formula & space group & functional & result \\
\hline
tetragonal BeLiKS$_{2}$ & I$\bar{4}$m2 & DFT-r2SCAN & m$_{e}$* in the ab plane 0.38 m_0; conduction-band effective mass along c 0.78 m_0 \\
Pb3Ti2O7 & I4/mmm & DFT-r2SCAN & m$_{e}$* in the ab plane 0.50 m_0 \\
CdMoF6 & R-3 & r2SCAN+U & conduction-band effective mass along c 15 m_0 \\
rhombohedral CaCN$_{2}$ (calcium cyanamide) & R$\bar{3}$m & DFT-r2SCAN & m$_{e}$* in the ab plane 0.51 m_0; conduction-band effective mass along c 0.98 m_0 \\